Computed values

Formula, Case, Theory, Shortest aluminum-tungsten distance [Å], Nearest-neighbour Al–Al spacing (minimum) [Å], Aluminum solute charge by Bader partitioning [e], Dilation normal to the GB plane relative to the clean GB [Å]
Al at the Σ3 (112)[1-10] CTB in BCC W, "sitting substitutionally on W positions, solute excess counted as 8.13 solute atoms per nm²", DFT-r2SCAN, 2.67, 2.74, 1.47, -0.10